r2SCAN+rVV10 predicts that P-3m1 La$_{2}$O$_{2}$Se (0001)/Fm-3m GeTe (111) has a W$_{sep}$ of 0.75 J m-2, a shortest distance across the interface of 1.93 Å and an interfacial dipole shift of -1.69 eV.
r2SCAN+rVV10 with HSE06 band edges gives I-42d MgGeP2(110) on I-42d MgGeAs2(110) (remark: not checked against measurements) a valence band offset of MgGeP$_{2}$ with respect to MgGeAs$_{2}$ of -0.54 eV and a conduction band offset of MgGeP$_{2}$ with respect to MgGeAs$_{2}$ of 0.03 eV.
r2SCAN with hybrid band edges predicts that NdO$_{0.91}$N$_{0.39}$ on top of 4H-SiC (remark: a learned potential made the glass; this method failed a lab check: barrier for electrons; 4f levels left out) has a conduction band offset (barrier for electrons) of -0.568 eV.
r2SCAN+rVV10 predicts that I4/mmm TaNi$_{2}$ (110)/R-3m Bi$_{2}$Te$_{3}$ (0001) (remark: this method failed a lab check: work of separation) has a W$_{sep}$ of 1.50 J m-2.
r2SCAN with HSE06 band edges gives a film of Nb$_{3}$Ir on diamond (100) (remark: this method failed its lab check) an electron barrier height of 3.79 eV and a hole barrier height of 1.51 eV.
r2SCAN+rVV10 with HSE06 band edges predicts that F-43m InAs (110)/R-3c AlF$_{3}$ (11-20) has a valence band offset of InAs with respect to AlF$_{3}$ of 6.96 eV and a conduction band offset of InAs with respect to AlF$_{3}$ of -3.50 eV.
HSE06 hybrid DFT predicts that O as an interstitial at the interface of TiSi(111) on Si(001) (1.12×10¹⁴ per cm²) (remark: another sort of site lies lower; this method puts another site lower; an idealized interface; the same calculation in r2SCAN failed its lab check) has an interstitial site energy in the bulk-like region of Si, referenced to the main interfacial site of 0.55 eV, a ΔE$_{site}$ (Si-substitutional, at interface, main interface site = 0) of -0.36 eV, an E(interstitial at interface) − E(main interface site) of -0.09 eV and a relative energy of an interstitial in the bulk of TiSi (main interface site as zero) of 1.92 eV.
r2SCAN meta-GGA gives a film of Ni$_{3}$Pt on HfSiO$_{4}$ (remark: a learned potential made the glass) a work function of the separated electrode of 4.608 eV and a rigid work of separation of 1.048 J m-2.
r2SCAN+rVV10 gives R-3m RbLuS$_{2}$ (0001)/I4/mcm KN$_{3}$ (100) a W$_{sep}$ of 0.14 J m-2, a shortest distance across the interface of 3.11 Å and an interfacial dipole shift of -0.21 eV.
r2SCAN+rVV10 with HSE06 band edges gives P4$_{2}$/mnm GeO$_{2}$ (101)/Pnnm RuAs$_{2}$ (010) a valence band offset of GeO$_{2}$ with respect to RuAs$_{2}$ of -2.56 eV and a conduction band offset of GeO$_{2}$ with respect to RuAs$_{2}$ of 0.19 eV.
r2SCAN+rVV10 gives the interface between Ru (0001) and NbN (110) (rock salt structure) an equilibrium interfacial distance d$_{0}$ of 2.06 Å.
a dielectric-dependent hybrid with spin–orbit coupling predicts that the CaHf$_{0.75}$Ti$_{0.25}$O$_{3}$/KNbO$_{3}$ heterojunction grown on SrTiO$_{3}$(001) has a valence band offset of CaHf$_{0.75}$Ti$_{0.25}$O$_{3}$ with respect to KNbO$_{3}$ of -0.167 eV, a calculated bandgap of CaHf$_{0.75}$Ti$_{0.25}$O$_{3}$ of 5.098 eV and a calculated bandgap of KNbO$_{3}$ of 2.983 eV.